| compound | space group | case | functional | remark | surface energy [J/m²] |
|---|---|---|---|---|---|
| Ca<sub>2</sub>Pd<sub>2</sub>Ag(1 0 0) surface | No. 71 | 4.5 Å film | HSE06 | doubtful: it includes the strain energy of another functional's geometry | 0.90 |
| TiRuFeAl(1 1 0) surface | No. 216 | 6.3 Å film | BEEF-vdW | doubtful: it includes the strain energy of another functional's geometry | 2.38 |
| PtNi<sub>2</sub>Si<sub>4</sub>(11-20) surface | No. 166 | 7.3 Å film | LDA | doubtful: it includes the strain energy of another functional's geometry | 2.00 |
| WNi<sub>2</sub>(10-10) surface | No. 191 | 14.0 Å film | r2SCAN | - | 2.93 |
| hexagonal La<sub>2</sub>O<sub>3</sub>(10-11) surface | - | 8.9 Å film | r²SCAN+D3(BJ)-ATM+SOC | doubtful: it includes the strain energy of another functional's geometry | 1.37 |
| RbSmC2O6 | C2/c | (001) surface, 13.3 Å film | r2SCAN | doubtful: it includes the strain energy of another functional's geometry | 0.37 |
| Cd<sub>4</sub>ZnS<sub>4</sub>Te(11-20) surface | No. 160 | 4.1 Å film | PBEsol | - | 0.26 |
| La3Pt2NiZnSn2 | Amm2 | (010) surface, 19.4 Å film | PBEsol | - | 1.12 |
| Be<sub>2</sub>ZnSe<sub>3</sub>(0 1 0) surface | No. 9 | 16.9 Å film | optB86b-vdW | doubtful: it includes the strain energy of another functional's geometry | 0.63 |
| CoMoAs<sub>2</sub>(10-10) surface | No. 194 | 11.8 Å film | r2SCAN | - | 1.70 |
| Y<sub>3</sub>Rh<sub>2</sub>Au<sub>3</sub>(10-10) surface | No. 189 | 12.3 Å film | MACE-MPA-0 (machine-learned potential) | - | 1.33 |
| Ta<sub>4</sub>GeSi(1 0 1) surface | No. 124 | 5.9 Å film | PBEsol | - | 2.64 |